Simulation summary

Compound & Space group & System & Method & Formation enthalpy [eV/atom] & observed \\
\hline
HfGaLaBaO$_{6}$ & I-4, no. 82 & - & DFT-r2SCAN & -3.2 & - \\
BaSbO$_{3}$ & R-3, no. 148 & - & DFT-r2SCAN & -2.2 & - \\
β-SiC & - & - & r²SCAN+rVV10 & -0.3 & formation enthalpy = -65.3 kJ/mol (β, cubic, 298 K) \\
Fe$_{4}$Ca$_{14}$O$_{19}$ & C2/m, no. 12 & - & r²SCAN+U & -2.9 & - \\
ZnLiP & F-43m, no. 216 & - & DFT-HSE06 & -0.6 & - \\
MnRb$_{4}$F$_{6}$ & I4/mmm, no. 139 & - & r²SCAN+U & -3.0 & - \\
CsScSe2 & C2/c & - & r²SCAN+rVV10 & -1.7 & - \\
BeLiBO$_{3}$ & Cc, no. 9 & - & DFT-r2SCAN & -2.6 & - \\
Ir$_{2}$Nb$_{3}$Si$_{3}$ & Cmcm, no. 63 & spin-unpolarized & DFT-PBE & -0.7 & - \\
AgAu & I41/amd & - & DFT-r2SCAN & -0.1 & Ag0.5Au0.5 (alloy, Fm-3m): formation enthalpy = -0.95 kcal/mol (solid solution) \\
CoK$_{2}$Cl$_{6}$ & I4/mmm, no. 139 & - & r²SCAN+U+rVV10 & -1.3 & - \\
Rh$_{3}$GdSi$_{2}$ & Imma, no. 74 & - & DFT-r2SCAN & -1.1 & - \\